Simulation summary

NbMoAl6 (Cmmm)
functional: r2SCAN meta-GGA
ΔE_f: -0.4 eV per atom

AgZnTe2 (I-42d)
functional: HSE06 hybrid DFT
remark: doubtful: it includes the strain energy of another functional's geometry
ΔE_f: -0.2 eV per atom

Sn2NbVO8F2 (Cm)
functional: AM05
remark: doubtful: it includes the strain energy of another functional's geometry
ΔE_f: -2.1 eV per atom

K2ZrTaC6 (Fm-3m)
functional: r2SCAN meta-GGA
ΔE_f: 1.5 eV per atom

B2AsN (R3m)
functional: DFT (PBEsol)
ΔE_f: 0.0 eV per atom

SrPt2Zn3 (P6/mmm)
functional: vdW-DF-C09
remark: doubtful: it includes the strain energy of another functional's geometry
ΔE_f: -0.6 eV per atom

Ag2CaBr4 (C2/m)
functional: PET-OMAD-S (machine-learned potential)
ΔE_f: -1.1 eV per atom

SnSSe (I212121)
functional: DFT (PBEsol)
ΔE_f: -0.3 eV per atom

W2NbGe2 (P4/mbm)
functional: revTPSS
remark: doubtful: it includes the strain energy of another functional's geometry
ΔE_f: 0.0 eV per atom

SnSiO3 (P2/c)
functional: SevenNet-0 (machine-learned potential)
ΔE_f: -2.2 eV per atom

CrB-type CuZr
functional: DFT (PBEsol)
ΔE_f: -0.1 eV per atom

ReW3S7Te (P3m1)
functional: r2SCAN+D3(BJ)
ΔE_f: -0.7 eV per atom

Sc2GaAl3 (R-3m)
functional: AM05
ΔE_f: -0.5 eV per atom

RuIr2Ge (Fm-3m)
functional: PET-OMat-S (machine-learned potential)
ΔE_f: 0.4 eV per atom

Na2IrBr6 (Fm-3m)
functional: DFT (PBEsol)
ΔE_f: -0.9 eV per atom

Ba2IrPtO6 (Fm-3m)
functional: DFT (PBEsol)
remark: doubtful
ΔE_f: -1.5 eV per atom

YAlO3 (R-3c)
functional: DFT (PBEsol)
ΔE_f: -3.4 eV per atom
measured: YAlO3 (perovskite, Pnma): formation enthalpy -1813.4 kJ/mol (298 K)

Bi3AsS3 (P21/m)
functional: DFT (PBEsol)
ΔE_f: -0.2 eV per atom

Sr2NbN3 (C2/c)
functional: PET-MAD-S 1.6 (machine-learned potential)
ΔE_f: -1.3 eV per atom

Sc6FeSe2 (P-62m)
functional: DFT-LDA
remark: doubtful: it includes the strain energy of another functional's geometry
ΔE_f: -0.8 eV per atom

La4Y4SnGe3N2 (Amm2)
functional: r2SCAN meta-GGA
ΔE_f: -1.2 eV per atom

Cd3Zn2Se4Te (R3m)
functional: optB88-vdW
remark: doubtful: it includes the strain energy of another functional's geometry
ΔE_f: -0.5 eV per atom

YPd4Cu2Ga (R-3m)
functional: WC
remark: doubtful: it includes the strain energy of another functional's geometry
ΔE_f: -0.5 eV per atom

CaCo2P2 (I4/mmm)
functional: optPBE-vdW
ΔE_f: -0.9 eV per atom